compound  space group  system  theory  remark  result
tetragonal AgBaFTe  P4/nmm, no. 129  fluorine-on-tellurium antisite defect, defect formation energy minimized over growth conditions  r2SCAN+rVV10 with HSE06 band edges  further charges may be stable  formation energy with Fermi level in mid gap 1.68 eV
IrAs0.75Sb2.25  Im-3  random alloy  r²SCAN  -  volume 23.8 Å³/atom
WSb2O6  P-1  (100) surface, ending in O over Sb, from the bulk band edges  r²SCAN  -  electron affinity 4.83 eV
tetragonal GeS₈V₄  I4̄m2, no. 119  (001)-oriented surface, top layer 4 S, then 2 V  r²SCAN  -  moment within spheres of topmost atoms (V) 1.07 μB
cubic ordered Sr₀.₂₅Ca₀.₇₅O  Pm3̄m, no. 221  iron atom occupying a calcium lattice site  HSE06  -  transition level above valence band (+2/+1) 0.28 eV; transition level below conduction band (+2/+1) 4.75 eV; transition level above valence band (+1/0) 2.25 eV; transition level below conduction band (+1/0) 2.77 eV; transition level above valence band (0/-1) 4.31 eV; transition level below conduction band (0/-1) 0.71 eV
2H-WS2  P63/mmc  N on S's site next to a vacancy of S  HSE06  -  transition level above valence band (+1/0) 0.36 eV; transition level below conduction band (+1/0) 1.15 eV; transition level above valence band (0/-1) 0.53 eV; transition level below conduction band (0/-1) 0.97 eV
CaHfS3  Pnma  Mn on Hf's site  r2SCAN with HSE06 band edges  further charges may be stable  transition level above valence band (0/-1) 0.72 eV; transition level below conduction band (0/-1) 1.62 eV; transition level above valence band (-1/-2) 1.02 eV; transition level below conduction band (-1/-2) 1.32 eV
orthorhombic O₃W  Pbcn, no. 60  nitrogen atom occupying an oxygen lattice site, 8d site (0.22, 0.49, 0.01)  r2SCAN with HSE06 band edges  -  unpaired electrons (charge +1) 2; unpaired electrons (charge -1) 0.00